Simulation summary

Q: What does r2SCAN+U give for VFeF6 (R-3)?
A: The rigidity modulus is 38.4 GPa, the E is 80.8 GPa, the Poisson's ratio ν is 0.05, the density is 3.66 g/cm^3, the bulk modulus is 24.4 GPa and the universal elastic anisotropy index is 3.6.